Calculated properties

crystal & symmetry & system & functional & remark & isotropic hyperfine coupling constant a_iso for ¹¹⁵In [MHz] & b(¹¹⁵In) (A∥ = a + 2b) [MHz] \\
\hline
monoclinic ZnGaInO₄ & P2/m & substitutional nitrogen impurity at the oxygen site (N_O), Ga and Zn ordered in rows, charge 0, spin 1/2, on the O site with 2 Ga and 2 Zn at a mean 2.03 Å, about Cs symmetry, nucleus: In with 6 O at 2.14 to 2.22 Å, 3.22 Å from the atom with the most spin & PBEsol on HSE06 geometries & the isotropic part lacks core polarization & -20.7 & -0.14 \\